Compound, Space group, Theory, Result
NaBaSbS₃, P2₁/c, HSE06 hybrid DFT, calculated smallest direct gap 2.74 eV; calculated band-gap energy (incl. SOC) 2.68 eV; calculated Eg^dir (with SOC) 2.68 eV
Cs₂Au₂P₂S₆, C2/m, r²SCAN+rVV10, splitting of the top two valence bands 0.16 eV
NpRh₂Ge₂, I4/mmm, r2SCAN meta-GGA, density of states at the Fermi level 0.45 per eV per atom
Mg₂ZnNpO₆, R3, r2SCAN meta-GGA, nearest-neighbour bond length d(Mg–O) 2.03 angstrom; nearest-neighbour bond length d(Zn–O) 2.05 angstrom; nearest-neighbour bond length d(Np–O) 2.06 angstrom